DFT results

According to RPBE, grain-boundary diffusion of Sn along the (10-12)[1-210] symmetric tilt boundary of hcp Ru (remark: the same calculation in r2SCAN missed its lab check) has a ΔE_seg (reference: most stable solute site in bulk Ru, negative = segregation favored) of -0.50 eV.